DFT results

elemental iodine (I4/mmm), pressurized to 2 GPa | rev-vdW-DF2 | density of states within about 0.2 eV of the Fermi level: 0.493 states/eV per atom | mean Fermi velocity: 12.38 10⁵ m/s
As3In4PRb4 (P1), same cell size and shape as K4In4As3P | PBEsol | hole mass (harmonic mean over directions): 1.077 m_e